Computed values

compound & case & theory & remark & ΔW$_{sep}$ per solute atom (Rice-Wang), solute on the Cu fracture surface, negative for embrittlement [eV] \\
\hline
chlorine at the coincidence interface joining Cu(111) to a graphene bilayer & 1 solute atom/0.66 nm², supercell matching 12:13 surface cells, rotation θ = 16.1°, ε(graphene) = -1.5%, -1.5% & rev-vdW-DF2 & the same calculation in r2SCAN missed its lab check; an idealized interface, with no sites tried inside the graphene & -1.24 \\